Calculated properties

CH₃-functionalized silicon (111) with a single Si-CH₃ bond at each outermost atom, etch step (*Si)3Si(CH3) + HF(g) + HF(g) → (*Si)3SiF + CH4(g) + HF(g) (HF replacing CH3, with a second HF as the proton's relay), 1.15 nm² cell by transition-state theory on HSE06-D3(BJ)//r2SCAN+rVV10 with a CCSD(T) cluster correction (remark: r2SCAN+rVV10 missed its lab check on barriers; a lower path may exist) => log10 of the rate constant in s⁻¹ for reaction from the adsorbed state at 25 °C -29.6, log10 of the rate constant in s⁻¹ for reaction from the adsorbed state at 250 °C -12.1, log10 of the rate constant in s⁻¹ for reaction from the adsorbed state at 600 °C -2.9